Calculated properties

Task: estimate the PBE0-D3(BJ) on r2SCAN+rVV10 geometries result for the reaction Si-O + CH3OH → Si-OCH3 + H-O of one molecule with one Si-O bond in non-crystalline silicon oxycarbide containing 9 atom % C but no H (simulation cell Si₄₂C₁₀O₆₄) (scission of a representative 1.67 Å bond, with 3 O and 1 C around the attacked silicon and 2 Si subtending 131° at the leaving oxygen) (remark: barely checked against measurements; the glass is a bond-switching model; other bonds change too; probably about 0.2 eV too low, to judge by coupled cluster on molecules; includes the molecule's move from another atom, where it may react more easily).
Answer: activation barrier (from the molecule's lowest state beside the bond) 2.37 eV

Task: estimate the r2SCAN+rVV10 result for the etch step *RuF + *F → RuF2(g) (the Ru is an adatom, and takes F from the terrace) on RuAl(110) with 4.0 F per nm² on its terrace (1.00 nm² cell) (remark: not checked against measurements; r2SCAN+rVV10's magnetism here may be an artefact).
Answer: activation barrier 1.13 eV

Q: What does rev-vdW-DF2//r2SCAN+rVV10 give for the etch step Cl2(g) → Cl (on a further Si) + Cl (on the site's neighbour Si), with the surface's Si-Si parted, and Si-H formed (the first reaction of Cl2 near the Si-Si back bond of (*GeH)(*Si)2SiH) on (2×1)-reconstructed Si₀.₅Ge₀.₅(100) surface with each dimer atom terminated by one hydrogen atom (near the site: one Si that starts bonded to Si at 2.35, Ge at 2.38, Ge at 2.40 and Ge at 2.41 Å, 1.22 nm² cell) (remark: r2SCAN+rVV10 missed its lab check on barriers; another bond may react more easily; one random arrangement of the alloy; the path was followed in a higher electronic state)?
A: The activation barrier (from the adsorbed state) is -0.01 eV, the transition-state energy (relative to the separated reactants) is -0.37 eV, the reverse barrier is 1.44 eV and the overall barrier (largest rise from any state to a later one) is 0.00 eV.

Q: What does r2SCAN+rVV10 give for the reaction CH3* + H* → CH4(g) (recombinative desorption) at two bonded surface atoms (Al-CH3 and As-H) on otherwise clean AlAs(110) (simulation cell of area 1.36 nm²) (remark: this method missed its lab check on barriers; a higher saddle may lie on the way)?
A: The activation barrier is 1.33 eV and the reverse barrier (from the adsorbed products) is 1.47 eV.

Task: estimate the RPBE//r2SCAN+rVV10 result for the reaction N-SiHCl2* + NH2 → N-SiCl2* + NH3 (hydrogen abstraction by a radical; following N-H* + SiHCl3 → N-SiHCl2* + HCl; the grafted Si is bonded to one NH of the surface) on β-Si3N4(0001) with 6.0 NH2 and 6.0 NH per nm² (1.50 nm² cell) (remark: not checked against measurements).
Answer: activation barrier (from the adsorbed state) 0.02 eV, transition-state energy (relative to the separated reactants) -0.01 eV, reverse barrier (from the adsorbed products) 1.00 eV and overall barrier (largest rise from any state to a later one, desorption included) 0.02 eV

Task: estimate the r2SCAN+rVV10 result for the reaction H2S → SH* + H* (dissociative adsorption) on bare p(2×2) reconstruction of Ge(100), dimers buckled (surface supercell of 1.28 nm²) (remark: this method missed its lab check on barriers).
Answer: activation barrier (from the adsorbed state) 0.20 eV, transition-state energy (relative to the separated reactants) -0.59 eV and reverse barrier 0.95 eV

Task: estimate the HSE06-D3(BJ)//r2SCAN+rVV10 result for the etch step (*O)3SiF + HF(g) + H2O(g) → (*O)2SiF2 + *OH + H2O(g) (HF breaking the Si-O back bond, with H2O as the proton's relay; once the site has reacted with 1 HF) on bare α-quartz SiO₂(0001) closed by siloxane bridges (in-plane cell area of 1.44 nm²) (remark: r2SCAN+rVV10 missed its lab check on barriers).
Answer: activation barrier (from the adsorbed state) 0.69 eV, transition-state energy (relative to the separated reactants) -0.11 eV and reverse barrier (from the adsorbed products) 0.11 eV

Task: estimate the HSE06-D3(BJ)//r2SCAN+rVV10 result for the etch step (*C)3CH + Br(g) → (*C)3C• + HBr(g) (Br• taking H) on diamond(111), with one H on each top C atom (0.88 nm² cell) (remark: this method missed its lab check on barriers; its electronic state is in doubt; no saddle was found; semilocal DFT tends to lower or remove radicals' barriers; the gas has taken charge in one state, which semilocal DFT tends to put too low).
Answer: activation barrier (from the adsorbed state) 1.16 eV

Q: What does rev-vdW-DF2//r2SCAN+rVV10 give for the etch step CHF3(g) → CHF2 (on 1 S) + F (on 1 Zn) (CHF3 breaking its C-F bond) on bare zinc-blende ZnS(110) (1.22 nm² cell) (remark: not checked against measurements)?
A: The activation barrier (from the adsorbed state) is 1.56 eV, the transition-state energy (relative to the separated reactants) is 1.32 eV, the reverse barrier is 0.98 eV and the overall barrier (largest rise from any state to a later one) is 1.56 eV.

Task: estimate the r2SCAN+rVV10 result for the etch step CF3I(g) → CF2 (on 1 Ga) + F (on 1 Ga) + I (on 1 P) (CF3I breaking its C-I bond) on bare GaP(110) surface (cell area 1.25 nm²) (remark: not checked against measurements).
Answer: activation barrier (from the adsorbed state) 1.32 eV, transition-state energy (relative to the separated reactants) 0.68 eV, reverse barrier 1.21 eV and overall barrier (largest rise from any state to a later one) 1.32 eV

Q: What does r2SCAN+rVV10 give for the reaction BH2* + H* → BH* + H2(g) (elimination from an adsorbed fragment; the group's H leaves with the other site's H) at two neighbouring atoms of a step's edge (Si-BH2 and Si-H) on Si(001)-(2×1) with SB steps lacking rebonded edge atoms and H passivation away from the reaction site (surface supercell of 4.73 nm²) (remark: not checked against measurements; a spin crossing wasn't calculated)?
A: The activation barrier is 2.59 eV.

Task: estimate the rev-vdW-DF2//r2SCAN+rVV10 result for the etch step *InBr + Br2(g) → *InBr-Br + Br (on 1 As), where Br is shared with In (Br2 splitting its Br-Br bond; once the site has reacted with 1 Br2) on bare InAs(110) surface (cell area 1.57 nm²) (remark: not checked against measurements; a barrierless path may exist; a higher saddle may lie on the way; a lower path may exist; the saddle covers only a later part of the step).
Answer: activation barrier (from the start of the path) 0.23 eV and transition-state energy (relative to the separated reactants) -2.12 eV

Task: estimate the r2SCAN+rVV10 result for the reaction O-H* + Sn(OtBu)4 → O-Sn(OtBu)3* + tBuOH (first ligand exchange) on hydroxylated rutile SnO₂(110) with 4.7 terminal and 4.7 bridging OH groups per nm² (surface supercell of 1.29 nm²) (remark: this method missed its lab check on barriers; no saddle was found; sensitive to the slab's thickness).
Answer: activation barrier (from the start of the path) 0.00 eV

Task: estimate the HSE06-D3(BJ)//r2SCAN+rVV10 result for the ligand transfer F* + TiCl4 → Cl* + TiFCl3, which hands Cl to a top Ga atom (originally bonded to 6 F) on GaF₃ (01-12) facet at its site of sixfold coordination (cell area 2.01 nm²) (remark: r2SCAN+rVV10 missed its lab check on barriers; a higher saddle may lie on the way; the saddle covers only part of the step; the saddle may be that of another motion).
Answer: activation barrier (from the adsorbed state) 0.82 eV, transition-state energy (relative to the separated reactants) -0.63 eV and reverse barrier (from the adsorbed products) 0.19 eV

Q: What does rev-vdW-DF2//r2SCAN+rVV10 give for the reaction O-H* + (O)2TaCl3* → (O)3TaCl2* + HCl (later ligand exchange; following O-H* + TaCl5 → O-TaCl4* + HCl and then O-H* + O-TaCl4* → (O)2TaCl3* + HCl; the grafted Ta is bonded to two O and one OH of the surface) on α-Al₂O₃(0001) hydroxylated to 15.3 bridging OH/nm² (simulation cell of area 1.37 nm²) (remark: r2SCAN+rVV10 missed its lab check on barriers)?
A: The activation barrier is 0.91 eV, the reverse barrier (from an intermediate) is 0.12 eV and the overall barrier (largest rise from any state to a later one, desorption included) is 1.40 eV.

Task: estimate the RPBE//r2SCAN+rVV10 result for the reaction NH3(g) → NH2* + H* (dissociative adsorption; NH2 goes to the In rest atom and H to the In adatom) at an adatom and the nearest rest atom (bare In and bare In) on clean InN(0001)-2×2 with In adatoms (1.30 nm² cell) (remark: r2SCAN+rVV10 missed its lab check on barriers; the path was followed in a higher electronic state).
Answer: activation barrier (from the adsorbed state) 1.48 eV

Q: What does RPBE//r2SCAN+rVV10 give for the reaction WF6 → WF5* + F* (dissociative adsorption) on monolayer MoS2, with one top S in 16 missing (surface supercell of 1.40 nm²) (remark: r2SCAN+rVV10 missed its lab check on barriers; the saddle covers only part of the step)?
A: The activation barrier (from the adsorbed state) is 1.89 eV, the transition-state energy (relative to the separated reactants) is 2.09 eV, the reverse barrier is 0.41 eV and the overall barrier (largest rise from any state to a later one) is 2.09 eV.

Task: estimate the rev-vdW-DF2//r2SCAN+rVV10 result for the reaction O-Zr(NMe2)3* + H2O → O-Zr(NMe2)2(OH)* + HNMe2 (co-reactant's ligand exchange; following O-H* + Zr(NMe2)4 → O-Zr(NMe2)3* + HNMe2; the grafted Zr is bonded to two O and one OH of the surface) on hydroxylated monoclinic HfO2(001), with 7.6 bridging OH per nm² (1.06 nm² cell) (remark: r2SCAN+rVV10 missed its lab check on barriers; a higher saddle may lie on the way; a lower path may exist; the barrier may be largely the molecule's release from another site).
Answer: activation barrier (from the adsorbed state) 0.66 eV, transition-state energy (relative to the separated reactants) -0.22 eV and reverse barrier (from the adsorbed products) 1.11 eV

Q: What does r2SCAN on r2SCAN+rVV10 geometries give for the reaction Al-O + H2 → Al-H + H-O of one molecule with one Al-O bond in a-LaAlO₃ (at the bond with the lowest TS energy found) (remark: barely checked against measurements; a learned potential made the glass; probably about 0.2 eV too low, to judge by coupled cluster on molecules; the search is unsure in glasses with a metal; the molecule may have easier ways to react; the attacked bond doesn't fully break)?
A: The activation barrier (from the molecule's lowest state beside the bond) is 0.90 eV.

Task: estimate the ωB97M-V//r2SCAN+rVV10 result for the etch step *TiCl + HF(g) → *TiCl-F + H (on 1 O) (HF splitting its H-F bond) on chlorinated rutile TiO2(110), with 2.6 terminal Cl and 2.6 bridging Cl per nm² (1.15 nm² cell) (remark: not checked against measurements; a barrierless path may exist; a higher saddle may lie on the way; includes the strain of a crowded layer; sensitive to the slab's thickness; the saddle covers only a later part of the step; the saddle may be that of another motion).
Answer: activation barrier (from the adsorbed state) 0.27 eV and transition-state energy (relative to the separated reactants) -0.63 eV

Q: What does rev-vdW-DF2//r2SCAN+rVV10 give for the reaction F* + SiMe3* → SiMe3F (ligand's removal by a reducing agent's fragment; following SiMe3F → SiMe3* + F*; the grafted Si is bonded to three Cu of the surface) on unpassivated Cu(111) surface (surface supercell of 0.88 nm²) (remark: not checked against measurements)?
A: The activation barrier is 0.64 eV and the reverse barrier (from the adsorbed products) is 1.67 eV.

Task: estimate the HSE06-D3(BJ)//r2SCAN+rVV10 result for the ligand transfer F* + HCl → Cl* + HF, which hands Cl to the added Zn atom (originally bonded to 5 F) on ZnF2(110) with one added ZnF2 unit (1.65 nm² cell) (remark: r2SCAN+rVV10 missed its lab check on barriers).
Answer: activation barrier (from the adsorbed state) 0.02 eV, transition-state energy (relative to the separated reactants) -0.59 eV and reverse barrier (from the adsorbed products) 0.39 eV

Task: estimate the r2SCAN+rVV10 result for the reaction Ti(NMe2)4 → Ti(NMe2)3* + NMe2* (dissociative adsorption) on bare GaAs(110) surface (surface supercell of 1.35 nm²) (remark: this method missed its lab check on barriers; a higher saddle may lie on the way; the saddle covers only a later part of the step; the saddle may be that of another motion).
Answer: activation barrier (from the adsorbed state) 0.71 eV, transition-state energy (relative to the separated reactants) -0.89 eV and overall barrier (largest rise from any state to a later one) 0.71 eV

Q: What does r2SCAN+rVV10 give for the etch step *TaOCl2 + *Cl → TaOCl3(g) (the Ta is an adatom, and takes Cl from the terrace) on Ta(110) bearing 3.3 terrace Cl per nm² (cell area 1.23 nm²) (remark: not checked against measurements)?
A: The activation barrier is 0.91 eV, the reverse barrier (from an intermediate) is 0.29 eV and the overall barrier (largest rise from any state to a later one, desorption included) is 5.08 eV.